Cs2YbCl4 [I4/mmm]
functional: DFT-r2SCAN
formation energy: -2.47 eV/atom

La2PtSn2 [C2/m]
functional: DFT-PBEsol
formation energy: -0.97 eV/atom